Calculations on neutral interstitial hydrogen (H_{i}) in ScAlO3 (scandium aluminate) (space group R3c) (supercell of 70 atoms) with GGA-PBEsol yield a total spin moment per cell of 0.995 μ_B and a maximum local spin moment of 0.065 μ_B.